Calculations on VInCs2I6 in C2/m with DFT-HSE06 yield a largest unsigned sphere-projected magnetic moment among vanadium sites of 2.06 μ_B.
Calculations on Li5OsO6 in C2/m with DFT-HSE06 yield a largest unsigned sphere-projected magnetic moment among osmium sites of 0.42 μ_B.